Simulation summary

Calculations on a single Bi adatom at an A step (with a square microfacet) of Pt(111) with DFT-PBEsol yield a dNN(Pt) at the step foot of 2.77 Å, an atoms-in-molecules (Bader) charge at the step foot of 0.80 e and a magnitude of the Hirshfeld-partitioned spin moment at the step foot of 0.00 Bohr magnetons.